Formula	Space group	Case	Theory	Result
Pb<sub>2</sub>Ta<sub>2</sub>O<sub>7</sub>	No. 46	-	r2SCAN	ΔE<sub>f</sub> -2.50 eV per atom
(010)-oriented ZnGeSb<sub>2</sub> surface	No. 14	-	r2SCAN+rVV10	surface energy σ 0.41 J/m2
KNa<sub>3</sub>Cr<sub>4</sub>Te<sub>8</sub>	No. 166	-	r2SCAN+rVV10	shear modulus G 27 GPa; Young's modulus 68 GPa
Ca<sub>2</sub>Cu<sub>3</sub>O<sub>5</sub>	No. 65	-	r2SCAN+U	cell volume per atom 11.8 Å³ per atom
Ta<sub>3</sub>O<sub>4</sub>N	No. 12	-	r2SCAN	ΔE<sub>f</sub> -2.30 eV per atom
TiNbVIn	P4/mmm	-	r2SCAN	incompressibility 125 GPa
Zn<sub>3</sub>PoO<sub>6</sub>	No. 146	-	HSE06	calculated direct band gap 1.63 eV
Ti<sub>2</sub>Cr<sub>2</sub>AlC<sub>3</sub> MAX phase	-	-	PBEsol	maximum local moment m<sub>max</sub> 0.57 Bohr magnetons; saturation magnetic polarisation J<sub>s</sub> 0.00 T; absolute value of the spin polarization at E<sub>F</sub> 0.00 %; energy gain of the FM state over the most stable alternative spin configuration -11 meV per magnetic atom
BiSc<sub>2</sub>O<sub>5</sub>	No. 7	-	r2SCAN+rVV10	cell volume per atom 12.8 Å³ per atom
Mo<sub>2</sub>MnAlGe<sub>5</sub>	No. 5	-	PBEsol	cell volume per atom 14.2 Å³ per atom
Cr2GeO5	C2/c	-	r2SCAN	maximal altermagnetic spin-splitting energy 0.26 eV; mean altermagnetic band splitting 0.048 eV; energy of the lowest non-altermagnetic order relative to the lowest altermagnetic order 1.6 meV per magnetic atom
ScMo3O6	Ia-3	-	r2SCAN+U	calculated energy band gap 2.52 eV
Ti<sub>2</sub>GeWN<sub>6</sub>	No. 166	-	r2SCAN	net magnetic moment μ 0.00 μB per atom
PbTiO<sub>2</sub>	No. 14	nonmagnetic calculation	r2SCAN+U+rVV10	density 7.62 g/cm³; DOS at E<sub>F</sub> 0.232 per eV per atom
Ti2Ni3Bi3	P3m1	-	r2SCAN+rVV10	density 9.32 g/cm³; energy relative to the most stable decomposition products 185 meV atom⁻¹; atomisation energy per atom 4.15 eV per atom; DOS at E<sub>F</sub> 0.70 per eV per atom
PbCuF<sub>4</sub>	No. 140	double counting: following, bands: r2scan, kelvin: 600	r2SCAN+DMFT at 600 K, paramagnetic	DMFT long-time local moment along one axis in the paramagnetic state, maximum over sites 0.93 Bohr magnetons; maximum DMFT instantaneous local moment √⟨m_z²⟩ 0.97 Bohr magnetons
Na<sub>4</sub>AlNH<sub>4</sub>	No. 160	-	r2SCAN+rVV10	ΔE<sub>f</sub> -0.53 eV per atom
Ag2Zn2O5	Pna21	-	r2SCAN+rVV10	calculated energy band gap 1.05 eV
AuCrF<sub>3</sub>	No. 129	-	r2SCAN+U	cell volume per atom 13.8 Å³ per atom
Ti<sub>2</sub>RuO<sub>6</sub>	No. 14	-	r2SCAN	maximum local moment m<sub>max</sub> 0.92 Bohr magnetons; saturation magnetic polarisation J<sub>s</sub> 0.00 T; absolute value of the spin polarization at E<sub>F</sub> 0.00 %; energy gain of the FM state over the most stable alternative spin configuration -66 meV per magnetic atom
CuMgCdInSe<sub>4</sub>	No. 82	-	DD-r2SCANH with spin-orbit coupling	calculated energy band gap 1.58 eV
BeAl<sub>2</sub>SiN<sub>4</sub>	No. 82	-	r2SCAN	ΔE<sub>f</sub> -1.48 eV per atom
Na<sub>3</sub>CoO<sub>4</sub>	No. 31	-	r2SCAN+U	shear modulus G 12 GPa; Young's modulus 34 GPa
Mn<sub>13</sub>Pd<sub>7</sub>Zn	No. 5	-	r2SCAN	maximum local moment m<sub>max</sub> 4.03 Bohr magnetons; saturation magnetic polarisation J<sub>s</sub> 0.00 T; absolute value of the spin polarization at E<sub>F</sub> 0.00 %; energy gain of the FM state over the most stable alternative spin configuration -259 meV per magnetic atom
ZrV<sub>2</sub>O<sub>5</sub>	No. 63	-	r2SCAN+U	maximum local moment m<sub>max</sub> 1.50 Bohr magnetons; saturation magnetic polarisation J<sub>s</sub> 0.00 T; energy gain of the FM state over the most stable alternative spin configuration -11 meV per magnetic atom
Cu<sub>3</sub>Mn<sub>4</sub>VTe<sub>8</sub>	No. 111	-	r2SCAN+rVV10	ΔE<sub>f</sub> -0.38 eV per atom
(110)-oriented TmFeRh<sub>2</sub> surface	No. 225	-	r2SCAN	electron work function 3.89 eV
LiZn<sub>2</sub>InTe<sub>4</sub>	No. 82	light: lamp, lifetime: 1, gap: HSE06, bands: semilocal	a photovoltaic cell's simulation (drift-diffusion, with HSE06's gap and AMSET on r2SCAN's bands)	light-to-electricity conversion efficiency under the lamp 25.0 %; open-circuit voltage (V<sub>OC</sub>) under the lamp 0.73 V; short-circuit photocurrent normalised to incident optical power from the lamp 446 mA/W; FF (lamp illumination) 77 %
ScRuSn2	Pnma	-	r2SCAN	net magnetic moment μ 0.00 μB per atom
Sr7LaTi2V6O24	R-3m	-	r2SCAN	cell volume per atom 11.5 Å³ per atom
Sr<sub>2</sub>FeAuS<sub>4</sub>	No. 49	-	r2SCAN	maximum local moment m<sub>max</sub> 3.43 Bohr magnetons; saturation magnetic polarisation J<sub>s</sub> 0.00 T; absolute value of the spin polarization at E<sub>F</sub> 0.00 %; energy gain of the FM state over the most stable alternative spin configuration -256 meV per magnetic atom
Pd<sub>3</sub>Sb	No. 139	-	r2SCAN	density 11.28 g/cm³; atomisation energy per atom 4.08 eV per atom; DOS at E<sub>F</sub> 0.655 per eV per atom